Computed values

We ran PBEsol on ordered Mg₂Ta₀.₅Nb₀.₅N₃ (space group Cm) (remark: doubtful: the cell and its end members may not have kept one structure) and found that its excess enthalpy over a mechanical mixture of Cmc21 Mg₂TaN₃ and Cmc21 Mg₂NbN₃ is 19.78 meV/atom.